Q: What does RPBE//rev-vdW-DF2 give for Ta(HN(CH3)2)(N(CH3)2)3(NH) adsorbed on N-terminated ε-TaN(10-11) (remark: the same calculation in rev-vdW-DF2 missed its lab check)?
A: The formation energy referenced to solid Ta and gas-phase CH<sub>4</sub>, NH<sub>3</sub> and H<sub>2</sub> is 7.56 eV.